Simulation summary

| Compound | Symmetry | Theory | Bulk elastic modulus [GPa] |
|---|---|---|---|
| Fe<sub>5</sub>Rh<sub>3</sub> | Cmmm, #65 | r2SCAN meta-GGA | 210 |
| C12H17NO4S | P21 | r2SCAN+rVV10 | 12 |